DFT results

Within hybrid DFT (HSE06), a neutral vacancy on the nitrogen sublattice in anti-ReO3-type Na3N (32-atom simulation cell, N-rich chemical potentials) (remark: doubtful: it includes the strain energy of another functional's geometry) is found to have a formation enthalpy of -0.66 eV.
A neutral vacancy on the phosphorus sublattice (next to 1 Al and 3 In) in In4Ga3AlP8 [Cm] (32-atom supercell, referenced to the pure elements) was studied in MACE-MPA-0 (machine-learned potential), where its formation enthalpy equals 1.93 eV.
A neutral vacancy on the rhodium sublattice (site 1 of 3) in Sr2Rh4GeSb3 [P-4m2] (30-atom supercell, referenced to the pure elements) was studied in PET-OMAD-S (machine-learned potential), where its formation enthalpy equals 0.86 eV.
A neutral vacancy on the antimony sublattice (site 2 of 2) in Ga7P3As2Sb2 [P1] (28-atom supercell, referenced to the pure elements) was studied in DFT-LDA (remark: doubtful: it includes the strain energy of another functional's geometry), where its formation enthalpy equals 2.73 eV.
Within WC, a neutral vacancy on the zirconium sublattice in Zr2Ti2CrN5 [I4/mmm] (50-atom supercell, referenced to the pure elements) (remark: doubtful: it includes the strain energy of another functional's geometry) is found to have a formation enthalpy of 4.35 eV.
Within vdW-DF-C09, a neutral calcium self-interstitial in Ca8PdAu5 [I-4] (28-atom supercell, referenced to the pure elements) is found to have a formation enthalpy of 0.88 eV.
Within BLYP, a neutral Zr-on-Pt antisite in Zr2PtPdCu2In2 [P-4m2] (32-atom cell, from the pure elements) (remark: doubtful: it includes the strain energy of another functional's geometry) is found to have a formation enthalpy of 3.63 eV.
A neutral Al vacancy (site 2 of 4) in TiCoAl4 [Amm2] (36-atom cell, from the pure elements) was studied in PET-OMat-S (machine-learned potential), where its formation enthalpy equals 1.55 eV.
Within DFT (r2SCAN), a neutral vacancy on the tellurium sublattice (site 5 of 5) in La4SbTe7 [P-4m2] (24-atom supercell, referenced to the pure elements) is found to have a formation enthalpy of 3.65 eV.
A neutral vacancy on the rhodium sublattice (site 2 of 2) in Ba5Rh2Au [Fmmm] (32-atom supercell, referenced to the pure elements) was studied in PET-OMAD-S (machine-learned potential), where its formation enthalpy equals 0.57 eV.
Within hybrid DFT (HSE06), neutral antisite calcium on the antimony sublattice (site 2 of 4) in CaSb2S4 [P1] (28-atom supercell, referenced to the pure elements) (remark: doubtful: it includes the strain energy of another functional's geometry) is found to have a formation enthalpy of -3.23 eV.
Within MACE-MPA-0 (machine-learned potential), a neutral Fe-on-Pt antisite (next to 6 Fe, 2 Ni and 4 Pt) in Fe5Pt6Ni [Cmmm] (36-atom cell, from the pure elements) is found to have a formation enthalpy of 0.53 eV.